Calculated properties

crystal & symmetry & method & E$_f$ [eV atom⁻¹] \\
\hline
Ga2 Ge1 Zr1 & Cmcm & r2SCAN meta-GGA & -0.47 \\
Lu8 N6 Zr7 & P$\bar{3}$1m & r2SCAN meta-GGA & -1.12 \\
RhIr2S4 & C2/m & r2SCAN meta-GGA & -0.52 \\
Al2 La1 O6 Sm1 & Pmn2$_1$ & r2SCAN meta-GGA & -3.60 \\
Al1 Ca6 Si2 & Pnma & r2SCAN meta-GGA & -0.40 \\
As4 Ga4 Hg1 S1 & R3m & HSE06 hybrid DFT & -0.43 \\
Nd2AgHg3 & Fmmm & r2SCAN meta-GGA & -0.50 \\
Pt5Hg4Bi4 & R-3m & r2SCAN meta-GGA & -0.15 \\
C6 Na1 Ta6 & I4/mmm & r2SCAN meta-GGA & -0.55 \\
Ba5 Ga2 O5 Pt2 & P4/nmm & r2SCAN meta-GGA & -2.13 \\
Ni1 Pt6 Zn2 & Amm2 & r2SCAN meta-GGA & -0.33 \\
Li3 Mo6 Na1 S2 Se6 & R3 & r²SCAN+rVV10 & -0.91 \\